Computed values

1. initially bare NiSi(010) surface (Pnma, shortest axis b) at an adsorbed Cl coverage of 3.5 nm⁻², reaction HCl(g) → Cl(surface) + 1/2 H2(g), 1.13 nm² supercell: RPBE//r2SCAN+rVV10 (remark: not checked against measurements; the starting surface has a lower form) mean reaction energy (from zero up to this coverage) -1.02 eV
2. Cl-exchanged β-Si3N4(0001) (initially 6.0 OH and 6.0 NH per nm², 4.0 OH per nm² replaced by Cl), reaction OH(surface) + 1/2 Cl2(g) → Cl(surface) + 1/2 O2(g) + 1/2 H2(g), 1.50 nm² supercell: HSE06//r2SCAN+rVV10 (remark: not checked against measurements; the starting surface has a lower form) mean reaction energy (from zero up to this coverage) 1.90 eV
3. S-substituted monoclinic HfO2(-111) (0.8 O/nm² replaced, initially bare surface), reaction O(surface) + H2S(g) → S(surface) + H2O(g), 1.31 nm² supercell: HSE06//r2SCAN+rVV10 (remark: not checked against measurements) mean reaction energy (from zero up to this coverage) -0.51 eV
4. initially bare CoSi2(111), ending in a Si-Co-Si trilayer, after adsorbing 16.4 F per nm², reaction HF(g) → F(surface) + 1/2 H2(g), 1.10 nm² supercell: rev-vdW-DF2//r2SCAN+rVV10 (remark: not checked against measurements; a rebuilt layer, which a real surface needn't reach; r2SCAN+rVV10's magnetism here may be an artefact) mean reaction energy (from zero up to this coverage) -1.21 eV
5. initially bare GaAs(110), after adsorbing 1.5 Cl per nm², reaction Cl(g) → Cl(surface), 1.35 nm² cell: HSE06//r2SCAN+rVV10 (remark: r2SCAN+rVV10 missed its lab check on metals) mean reaction energy (from zero up to this coverage) -2.78 eV
6. initially clean rutile TiO2(110) with 0.9 adsorbed HCl molecules per nm², reaction HCl(g) → HCl(surface, split or whole), 1.15 nm² supercell: HSE06//r2SCAN+rVV10 (remark: not checked against measurements; sensitive to the slab's thickness) mean reaction energy (from zero up to this coverage) -1.23 eV
7. Cl adsorbed on clean Al(100), coverage 9.4 nm⁻², reaction 1/2 Cl2(g) → Cl(surface), 1.27 nm² supercell: RPBE//r2SCAN+rVV10 (remark: r2SCAN+rVV10 missed its lab check; a rebuilt layer, which a real surface needn't reach) mean reaction energy (from zero up to this coverage) -1.94 eV, mean reaction energy (from 6.3 per nm² up to this coverage) -1.88 eV
8. rearranged configuration of F-bearing a-SiO2 after F-for-O substitution (2.1 O nm⁻², 2 F per O), reaction O(surface) + F2(g) → 2 F(surface) + 1/2 O2(g), 1.45 nm² supercell: RPBE//r2SCAN+rVV10 (remark: not checked against measurements; one patch of a glass that a learned potential made) mean reaction energy (from zero up to this coverage) -4.05 eV